[GGA-PBEsol] Mg-alloyed BaZrO3 perovskite with 1 Mg on the Ba sublattice per 8 formula units, stress-free, space group Amm2, pseudocubic axes a ≤ b ≤ c (remark: not checked against measurements): lattice constant a = 4.137 Å, lattice constant b = 4.178 Å, lattice constant c = 4.178 Å, volume per formula unit = 72.21 Å³, mean bond angle at the anions that join octahedra = 166.0 degrees, largest deviation of a cell angle from 90° = 0.7 degrees
[HSE06 hybrid DFT] N vacancy near the SiO2/Al0.25Ga0.75N interface, polar faces of Al0.25Ga0.75N, depth 5.9 Å in Al0.25Ga0.75N, interface 2 = N-polar (000-1) Al0.25Ga0.75N meeting SiO2, 2 Al + 2 Ga nearest neighbours (remark: one site in one model; not converged with the cell's size; an unsure charge correction; this method missed its lab check): transition level above valence band of Al0.25Ga0.75N (+3/+1) = 1.09 eV, transition level below conduction band of Al0.25Ga0.75N (+3/+1) = 2.63 eV, transition level above valence band of amorphous SiO2 (+3/+1) = 2.05 eV, transition level below conduction band of amorphous SiO2 (+3/+1) = 5.42 eV
[r2SCAN meta-GGA] amorphous gallium-zinc oxide (5:1 Ga:Zn), O atom (bonded to 3 Ga; 3.46 Å from the defect) at an O vacancy holding two H (charge +2; as one H on metal and a hydroxyl; the missing O was bonded to 2 Ga and 1 Zn; nearest metals Ga at 1.8 Å, Ga at 2.1 Å, Zn at 2.5 Å, Ga at 2.9 Å and Ga at 3.1 Å) (remark: such values missed their lab check; a learned potential made the glass): quadrupole coupling C_Q of ¹⁷O = 5.28 MHz, field-gradient asymmetry η = 0.84
[rev-vdW-DF2//r²SCAN+rVV10] Ge(100)-(2×1), with one H on each dimer atom, etch step (*Ge)2(*GeH)Ge• + Cl2(g) → (*Ge)2(*GeH)GeCl + Cl(g) (the dangling bond taking Cl from Cl2), 1.28 nm² cell (remark: not checked against measurements; other bonds change too; without the halogen atom's spin-orbit coupling): reaction energy (from the separated reactants to the separated products) = -0.93 eV, reaction energy (from the separated reactants to the adsorbed products, before desorption) = -2.70 eV
[HSE06 on r²SCAN geometries] a-InGaZnO (In:Ga:Zn = 1:4:1), O atom (bonded to 3 Ga at 1.82 to 1.97 Å), defect-free quenched configuration #5 (remark: such values missed their lab check; a learned potential made the glass): quadrupole coupling C_Q of ¹⁷O = 5.90 MHz
[rev-vdW-DF2 on r²SCAN+rVV10 geometries] OSG (SiCOH) with one methyl group per three Si atoms (modeled as Si30C10O55H30), reaction Si-CH3 + HBr → Si-Br + CH4 of one molecule with one Si-CH3 bond, for one 1.84 Å Si–C bond selected for low transition-state energy, attacked Si coordinated by 3 O and 1 C, leaving C by 3 H and 1 Si, at 111°, 111° and 111° to the breaking bond (remark: barely checked against measurements; the glass is a bond-switching model; probably about 0.2 eV too low, to judge by coupled cluster on molecules): transition-state energy (relative to the free gas and the empty glass) = 1.30 eV, activation barrier (from the molecule's lowest state beside the bond) = 1.67 eV
[RPBE on rescaled rev-vdW-DF2 geometries] Rh in place of one Ni atom 4.4 Å below the Ni-terminated δ-Ni2Si(100) surface, axes b < a < c (remark: the same calculation in rev-vdW-DF2 missed its lab check on pure metals; the clean slab may be magnetic): substitution energy (Rh taken from solid Rh, Ni returned to ferromagnetic solid Ni) = -0.34 eV
[r²SCAN+rVV10//rev-vdW-DF2] N2O* → NO* + N* on Mo(110) precovered with 8.9 Cl/nm², surface cell area 1.12 nm² (remark: not checked against measurements; the layer rearranges into a higher form than its reference, and a lower one may exist; an adsorbed state may be short-lived): reaction energy (each species adsorbed separately) = -1.66 eV
[G0W0@ωB97X-D3(BJ)//ωB97X-D3(BJ)] gaseous Ru(C6H6), name: (benzene)ruthenium (remark: not checked against measurements): binding energy of occupied level 7 (counted from the highest, with levels of like energy grouped) = 10.5 eV, binding energy of occupied level 8 (counted from the highest, with levels of like energy grouped) = 12.3 eV, binding energy of occupied level 9 (counted from the highest, with levels of like energy grouped) = 12.7 eV, binding energy of occupied level 10 (counted from the highest, with levels of like energy grouped) = 14.7 eV, binding energy of occupied level 11 (counted from the highest, with levels of like energy grouped) = 14.8 eV, binding energy of occupied level 12 (counted from the highest, with levels of like energy grouped) = 15.9 eV
[r²SCAN-D4//ωB97X-D3(BJ)] gas-phase protolysis Ru(MeCp)2 + HCOOH → Ru(HCOO)(MeCp) + MeCpH, MeCpH: 1-methylcyclopentadiene (remark: the same calculation in ωB97M-V missed its lab check on transition metals' reaction enthalpies): reaction enthalpy at 298 K = 184.8 kJ/mol
[rev-vdW-DF2] reaction Rh(EtCp)(chd)* → Rh(chd)* + (EtCp)* on Rh(211) precovered with 7.9 NH per nm², 1.78 nm² cell, chd: 1,3-cyclohexadiene (remark: this method missed its lab check on clean surfaces' barriers; only an estimate, as no saddle converged; it binds differently on the clean surface; the clean surface's value is doubtful): energy of the transition state less that on the clean surface, both relative to the gas = 3.96 eV
[HSE06 ΔSCF on r²SCAN+rVV10 geometries] fluorinated monoclinic HfO2(001), with 7.6 bridging F per nm², F atom (bonded to C; F-C 1.31 Å; one of 2 alike) of intact adsorbed hexafluoroacetylacetone (enol), coverage 0.95 per nm² (remark: its lab check passed, but had no case like this; one of several forms of this termination; the surface is metastable, as it has a lower form; at best metastable, as a reacted form is lower): core-level F 1s binding energy (from the vacuum level of the adsorbate-free surface, calibrated to one measured line) = 694.34 eV
[PBEsol ΔSCF on r²SCAN+rVV10 geometries] bare β-Si3N4(0001), N atom (bonded to 2 C and Ta; one of 3 alike) of intact adsorbed Ta(NMe2)5, coverage 0.67 per nm² (remark: not checked against measurements; the surface is metastable, as it has a lower form; at best metastable, as a reacted form is lower): core-level N 1s binding-energy shift (relative to N bonded to 2 C and Ta in gaseous Ta(NMe2)5, a mean over 5 such atoms) = 1.22 eV
[r²SCAN+rVV10] a free-standing (110) film of 8 cation layers cut from α-PbO2-type (Pbcn) GeO2, indexed on a 4.3 × 5.3 × 4.8 Å cell, bare (remark: not checked against measurements): effective coordination number in cation layer 1 (counted from the surface, mean of both faces) = 5.4, effective coordination number in cation layer 2 (counted from the surface, mean of both faces) = 5.9, effective coordination number in cation layer 3 (counted from the surface, mean of both faces) = 6.0, effective coordination number in cation layer 4 (counted from the surface, mean of both faces) = 6.0
[ωB97M-V/SMD//B3LYP-D4 with 12 explicit outer waters plus a DLPNO-CCSD(T) correction found without them] the aqueous equilibrium [Sc(H2O)7]³⁺ + C6H4O2²⁻ ⇌ [Sc(C6H4O2)(H2O)4]⁺ + 3 H2O, ligand, in any protonation state: catecholate (remark: the same calculation in ωB97M-V/SMD missed its lab check; the method's mean absolute error on like measurements is 2.3 log units): log10 of the binding constant at 25 °C = 21.9
[r2SCAN meta-GGA] GaAl7N8 [Cm], C on N's site, an ordered alloy, on the 2a site with 3 Al + 1 Ga neighbours at a mean 1.91 Å: distance from the C atom to its nearest neighbour, N (charge +3) = 1.21 Å, displacement of the C atom from the lattice site (charge +3) = 2.22 Å